Simulation summary

| Compound | Space group | Case | Method | Result |
|---|---|---|---|---|
| WGeSi | I4mm | (110) surface, 7.0 Å film | DFT-PBE | surface energy σ 1.9 J/m2 |
| CeNiAs | P63/mmc | neutral Ni vacancy, 24-atom cell | DFT-PBEsol | net spin magnetisation per cell 6.453 Bohr magnetons; maximum spin magnetic moment on a single atom 0.651 Bohr magnetons |